First-principles data

Calculations on a C atom (in C3H8HfN; bonded to 3 H and C) of the adsorbed product of the step O-H* + (O)2Hf(NEtMe)2* → (O)3Hf(NEtMe)* + HNEtMe (earlier: Hf(NEtMe)4 binds at O-H and loses NEtMe as HNEtMe, then the grafted group loses NEtMe as HNEtMe to another O-H) on amorphous SiO2 with 4.1 OH per nm² (coverage 0.69 per nm²) with r2SCAN ΔSCF on r2SCAN+rVV10 geometries (remark: its lab check passed, but had no case like this; one small patch, and a learned potential made the glass; the surface is metastable, as it has a lower form; the product may have lower forms) yield a core-level C 1s binding energy (from the vacuum level of the adsorbate-free surface, calibrated to one measured line) of 290.44 eV.